First-principles data

Calculations on a statistically disordered mixed crystal of Sc1.5Zr1.5Fe2Si3 in No. 63 with r2SCAN yield a mean magnitude of ms(Zr) inside atomic spheres of 0.07 μB and a mean magnitude of ms(Fe) inside atomic spheres of 1.96 μB.
Calculations on a statistically disordered mixed crystal of SnxMo1−xS2 (x = 0.762) in No. 164 with r²SCAN+rVV10 yield a mean magnitude of ms(Mo) inside atomic spheres of 0.47 μB.
Calculations on a statistically disordered mixed crystal of NixFe1−xWO4 (x = 0.75) in No. 13 with r²SCAN+U yield a mean magnitude of ms(Fe) inside atomic spheres of 3.42 μB and a mean magnitude of ms(Ni) inside atomic spheres of 1.71 μB.
Calculations on a random alloy of Al3.5Ru0.5C3 in R-3m with r2SCAN yield a mean magnitude of ms(Ru) inside atomic spheres of 0.30 μB.